Computed values

formula; symmetry; functional; energy difference ΔE vs. the rock salt (B1) structure [meV atom⁻¹]
zinc-blende MgSe; F-43m; PET-OMAD-S (machine-learned potential); 52.59